Computed values

formula  symmetry  method  result
EuSbO4  P21/c  r2SCAN meta-GGA  degree of elongation of the equilibrium particle shape 1.22; Wulff shape flatness 1.18; Wulff area ratio A<sub>hkl</sub>/A<sub>total</sub> for the dominant form 23 %; surface energy weighted by Wulff facet area fractions 1.24 J m⁻²; formation energy of a 5 nm nanoparticle -2.197 eV per atom; sphericity of the equilibrium crystal shape 0.91
KSc<sub>17</sub>Se<sub>25</sub>  P1  r2SCAN meta-GGA  degree of elongation of the equilibrium particle shape 1.08; Wulff shape flatness 1.05; Wulff area ratio A<sub>hkl</sub>/A<sub>total</sub> for the dominant form 21 %; surface energy weighted by Wulff facet area fractions 0.48 J m⁻²; formation energy of a 5 nm nanoparticle -1.810 eV per atom; sphericity of the equilibrium crystal shape 0.88
Sr<sub>5</sub>Pb<sub>3</sub>F  I4/mcm  r2SCAN meta-GGA  degree of elongation of the equilibrium particle shape 1; Wulff shape flatness 1.03; Wulff area ratio A<sub>hkl</sub>/A<sub>total</sub> for the dominant form 50 %; surface energy weighted by Wulff facet area fractions 0.56 J m⁻²; formation energy of a 5 nm nanoparticle -1.164 eV per atom; sphericity of the equilibrium crystal shape 0.94
Ti<sub>3</sub>SiO  Cmcm  r2SCAN meta-GGA  degree of elongation of the equilibrium particle shape 1.28; Wulff shape flatness 1.07; Wulff area ratio A<sub>hkl</sub>/A<sub>total</sub> for the dominant form 54 %; surface energy weighted by Wulff facet area fractions 1.88 J m⁻²; formation energy of a 5 nm nanoparticle -1.394 eV per atom; sphericity of the equilibrium crystal shape 0.90
BiV<sub>3</sub>O<sub>9</sub>  C222<sub>1</sub>  r2SCAN meta-GGA  degree of elongation of the equilibrium particle shape 1.82; Wulff shape flatness 1.25; Wulff area ratio A<sub>hkl</sub>/A<sub>total</sub> for the dominant form 73 %; surface energy weighted by Wulff facet area fractions 0.22 J m⁻²; formation energy of a 5 nm nanoparticle -2.234 eV per atom; sphericity of the equilibrium crystal shape 0.78
RbKHf<sub>6</sub>Ti<sub>9</sub>C<sub>12</sub>O<sub>6</sub>  P-31m  r2SCAN meta-GGA  degree of elongation of the equilibrium particle shape 1; Wulff area ratio A<sub>hkl</sub>/A<sub>total</sub> for the dominant form 81 %
monoclinic BaBiO<sub>3</sub>  C2/m  r2SCAN meta-GGA  degree of elongation of the equilibrium particle shape 1.08; Wulff shape flatness 1.06; Wulff area ratio A<sub>hkl</sub>/A<sub>total</sub> for the dominant form 19 %; surface energy weighted by Wulff facet area fractions 0.65 J m⁻²; formation energy of a 5 nm nanoparticle -1.910 eV per atom; sphericity of the equilibrium crystal shape 0.95
Hf11Sn2N10  P-3m1  r2SCAN meta-GGA  degree of elongation of the equilibrium particle shape 1; Wulff shape flatness 4.9; Wulff area ratio A<sub>hkl</sub>/A<sub>total</sub> for the dominant form 73 %; surface energy weighted by Wulff facet area fractions 0.70 J m⁻²; formation energy of a 5 nm nanoparticle -1.553 eV per atom; sphericity of the equilibrium crystal shape 0.60
La<sub>4</sub>Y<sub>26</sub>HgN<sub>30</sub>  Pmmm  r2SCAN meta-GGA  degree of elongation of the equilibrium particle shape 1; Wulff shape flatness 6.33; Wulff area ratio A<sub>hkl</sub>/A<sub>total</sub> for the dominant form 76 %; surface energy weighted by Wulff facet area fractions 0.33 J m⁻²; formation energy of a 5 nm nanoparticle -1.764 eV per atom; sphericity of the equilibrium crystal shape 0.54
Rb<sub>2</sub>Mg<sub>3</sub>Mo<sub>6</sub>O<sub>16</sub>  P-3m1  r2SCAN meta-GGA  degree of elongation of the equilibrium particle shape 1; Wulff shape flatness 4.14; Wulff area ratio A<sub>hkl</sub>/A<sub>total</sub> for the dominant form 67 %; surface energy weighted by Wulff facet area fractions 0.57 J m⁻²; formation energy of a 5 nm nanoparticle -2.192 eV per atom; sphericity of the equilibrium crystal shape 0.67
ordered Hf<sub>0.25</sub>Zr<sub>0.75</sub>O<sub>2</sub>  P-1  r2SCAN meta-GGA  degree of elongation of the equilibrium particle shape 1.06; Wulff shape flatness 1.11; Wulff area ratio A<sub>hkl</sub>/A<sub>total</sub> for the dominant form 26 %; surface energy weighted by Wulff facet area fractions 1.30 J m⁻²; formation energy of a 5 nm nanoparticle -3.627 eV per atom; sphericity of the equilibrium crystal shape 0.88
La<sub>4</sub>Ni<sub>3</sub>Ir  Imm2  r2SCAN meta-GGA  degree of elongation of the equilibrium particle shape 1.04; Wulff shape flatness 1.34; Wulff area ratio A<sub>hkl</sub>/A<sub>total</sub> for the dominant form 40 %; surface energy weighted by Wulff facet area fractions 0.85 J m⁻²; formation energy of a 5 nm nanoparticle -0.243 eV per atom; sphericity of the equilibrium crystal shape 0.90
pyrochlore Y<sub>2</sub>Ti<sub>2</sub>O<sub>7</sub>  -  r2SCAN meta-GGA  degree of elongation of the equilibrium particle shape 1; Wulff shape flatness 1; surface energy weighted by Wulff facet area fractions 1.31 J m⁻²; formation energy of a 5 nm nanoparticle -3.524 eV per atom; sphericity of the equilibrium crystal shape 0.94
Ba2RuO3  Immm  r2SCAN meta-GGA  degree of elongation of the equilibrium particle shape 1.01; Wulff shape flatness 1.18; Wulff area ratio A<sub>hkl</sub>/A<sub>total</sub> for the dominant form 54 %; surface energy weighted by Wulff facet area fractions 0.62 J m⁻²; formation energy of a 5 nm nanoparticle -2.074 eV per atom
In<sub>4</sub>Nb<sub>3</sub>O<sub>6</sub>  P2<sub>1</sub>/m  r2SCAN+rVV10  degree of elongation of the equilibrium particle shape 1.02; Wulff shape flatness 1.8; Wulff area ratio A<sub>hkl</sub>/A<sub>total</sub> for the dominant form 45 %; surface energy weighted by Wulff facet area fractions 0.73 J m⁻²; formation energy of a 5 nm nanoparticle -1.718 eV per atom; sphericity of the equilibrium crystal shape 0.82
CsRh<sub>48</sub>Te<sub>8</sub>  P-42m  r2SCAN+rVV10  degree of elongation of the equilibrium particle shape 1; Wulff shape flatness 7.03; Wulff area ratio A<sub>hkl</sub>/A<sub>total</sub> for the dominant form 79 %; surface energy weighted by Wulff facet area fractions 0.62 J m⁻²; formation energy of a 5 nm nanoparticle 0.066 eV per atom; sphericity of the equilibrium crystal shape 0.53
Sr<sub>2</sub>Ru<sub>3</sub>O<sub>8</sub>  C2/m  r2SCAN meta-GGA  degree of elongation of the equilibrium particle shape 1.07; Wulff shape flatness 1.14; Wulff area ratio A<sub>hkl</sub>/A<sub>total</sub> for the dominant form 36 %; surface energy weighted by Wulff facet area fractions 0.95 J m⁻²; formation energy of a 5 nm nanoparticle -1.707 eV per atom; sphericity of the equilibrium crystal shape 0.91
Nb<sub>3</sub>W<sub>5</sub>  Im-3m  r2SCAN meta-GGA  degree of elongation of the equilibrium particle shape 1; Wulff shape flatness 1; surface energy weighted by Wulff facet area fractions 3.22 J m⁻²; formation energy of a 5 nm nanoparticle 0.367 eV per atom; sphericity of the equilibrium crystal shape 0.96
V<sub>7</sub>Si  I4/mmm  r2SCAN meta-GGA  degree of elongation of the equilibrium particle shape 1; Wulff shape flatness 1.06; surface energy weighted by Wulff facet area fractions 2.64 J m⁻²; formation energy of a 5 nm nanoparticle 0.072 eV per atom; sphericity of the equilibrium crystal shape 0.97
La<sub>4</sub>Zn<sub>3</sub>O<sub>9</sub>  Pnma  r2SCAN meta-GGA  degree of elongation of the equilibrium particle shape 1.05; Wulff shape flatness 1.06; Wulff area ratio A<sub>hkl</sub>/A<sub>total</sub> for the dominant form 28 %; surface energy weighted by Wulff facet area fractions 1.05 J m⁻²; formation energy of a 5 nm nanoparticle -2.743 eV per atom; sphericity of the equilibrium crystal shape 0.94
Y8HfN8F2  R3m  r2SCAN+rVV10  degree of elongation of the equilibrium particle shape 1; Wulff shape flatness 4.88; Wulff area ratio A<sub>hkl</sub>/A<sub>total</sub> for the dominant form 66 %; surface energy weighted by Wulff facet area fractions 0.65 J m⁻²; formation energy of a 5 nm nanoparticle -2.224 eV per atom; sphericity of the equilibrium crystal shape 0.58
Rb2Nb40Sb11Te4I2  Imm2  r2SCAN+rVV10  degree of elongation of the equilibrium particle shape 1.03; Wulff shape flatness 13.36; Wulff area ratio A<sub>hkl</sub>/A<sub>total</sub> for the dominant form 88 %; surface energy weighted by Wulff facet area fractions 0.31 J m⁻²; sphericity of the equilibrium crystal shape 0.37
CsY<sub>3</sub>Zr<sub>5</sub>N<sub>9</sub>  P3m1  r2SCAN+rVV10  degree of elongation of the equilibrium particle shape 1
MgSeO3·2H2O  P21/c  r2SCAN meta-GGA  degree of elongation of the equilibrium particle shape 1.43; Wulff shape flatness 1.25; Wulff area ratio A<sub>hkl</sub>/A<sub>total</sub> for the dominant form 60 %; surface energy weighted by Wulff facet area fractions 0.35 J m⁻²; formation energy of a 5 nm nanoparticle -1.367 eV per atom; sphericity of the equilibrium crystal shape 0.83